Simulation summary

crystal & system & method & remark & E$_t$ − E$_v$ (+3/+1), a-InGaZnO$_4$ [eV] \\
\hline
an O vacancy with added NH near the interface of amorphous SiO2 on amorphous InGaZnO4 (model 2) & 0.5 Å into the amorphous InGaZnO4 from interface 1 & HSE06 hybrid DFT & one site in one model; the glass itself may hold the carrier; the passivant doesn't stay bonded at the defect; includes a wider rearrangement of the stack; this method missed its lab check & 0.66 \\